Q: What does r²SCAN give for Li3Mg2RuO6 [C2/m]?
A: The formation enthalpy is -2.20 eV atom⁻¹.

Task: estimate the r²SCAN result for FeCoAlGe [F-43m].
Answer: formation enthalpy -0.13 eV atom⁻¹

Task: estimate the r2SCAN+rVV10 result for LaAgTe2 [Amm2].
Answer: formation enthalpy -1.12 eV atom⁻¹

Q: What does r²SCAN give for CrPdPt3 [C2/m]?
A: The formation enthalpy is -0.21 eV atom⁻¹.

Task: estimate the r²SCAN result for Ca2MgPt3Ga4 [P-4m2].
Answer: formation enthalpy -0.82 eV atom⁻¹

Task: estimate the r2SCAN+U result for CuMgNiF6 [P42nm].
Answer: formation enthalpy -2.66 eV atom⁻¹

Q: What does r2SCAN+rVV10 give for Rb2LiIrCl6 [P-3m1]?
A: The formation enthalpy is -1.71 eV atom⁻¹.

Task: estimate the r²SCAN result for CuGaSnS4 [I-4].
Answer: formation enthalpy -0.59 eV atom⁻¹

Task: estimate the r2SCAN+U result for RaMn3(PO4)3 [Imma].
Answer: formation enthalpy -2.59 eV atom⁻¹

Q: What does r2SCAN+rVV10 give for Tl2BiCuCl6 [I4mm]?
A: The formation enthalpy is -1.09 eV atom⁻¹.

Task: estimate the r²SCAN result for MgPt4 [Imma].
Answer: formation enthalpy -0.45 eV atom⁻¹

Q: What does r²SCAN give for MnNiPd6 [P4/mmm]?
A: The formation enthalpy is -0.16 eV atom⁻¹.

Task: estimate the r²SCAN result for TiV2Ga [Ama2].
Answer: formation enthalpy -0.28 eV atom⁻¹

Task: estimate the r²SCAN result for ZrZnSi [Pnma].
Answer: formation enthalpy -0.62 eV atom⁻¹

Q: What does r²SCAN give for YCo2B6 [Immm]?
A: The formation enthalpy is -0.45 eV atom⁻¹.

Q: What does r²SCAN give for Y5Os4Si14 [P21/c]?
A: The formation enthalpy is -0.67 eV atom⁻¹.